Calculated properties

Crystal  Space group  System  Method  Surface energy [J m-2]
Sc$_2$CS(11$\bar{2}$0) surface  P6$_3$/mmc, hexagonal  slab thickness = 3.4 Å  DFT (PBEsol)  1.43
MnTiF$_6$(001) surface  Fm$\bar{3}$m, cubic  slab thickness = 11.9 Å  r2SCAN+rVV10  0.39